Computed values

Compound; Symmetry; Case; Theory; Work function [eV]
(110) cubic Ir2MnGa surface; Fm-3m, #225; Ir2MnGa termination above Ir2MnGa; DFT (r2SCAN); 4.92
(021) orthorhombic Sr3In2Ge surface; Cmcm, #63; Sr termination above SrGe and In; DFT (r2SCAN); 2.27
(110) tetragonal Th3Si2 surface; P4/mbm, #127; Th termination above 2 Th; DFT (r2SCAN); 3.33
(110) orthorhombic CaCuRhO4 surface; Imma, #74; 2 O termination above CuRh; DFT (r2SCAN); 5.80
(0001) rhombohedral Mg2Ni3Ga surface; R-3m, #166; Ga termination above Mg; DFT (r2SCAN); 4.19
(110) monoclinic Ag2Mn3V3O12 surface; C2/c, #15; O (out of MnO3) termination above O and V; DFT (r2SCAN); 5.79
(100) CsCl-type MgAg surface; -; Mg termination above Ag; DFT (r2SCAN); 3.29
(100) tetragonal MgHfRhIn surface; P4mm, #99; half a plane of RhIn termination above MgHf; DFT (r2SCAN); 3.84
(100) CsCl-type MgPd surface; Pm-3m, #221; Mg termination above Pd; DFT (r2SCAN); 3.10
Sr3MnN4; P1; (010) surface, ending in Sr over N and Sr; DFT (r2SCAN); 2.38
(100) cubic YCu4Au surface; F-43m, #216; 2 Cu termination above Au; DFT (r2SCAN); 4.20
Ba3SiO; Pnma; (010) surface, ending in half a plane of Ba over BaSi; r²SCAN+rVV10; 2.25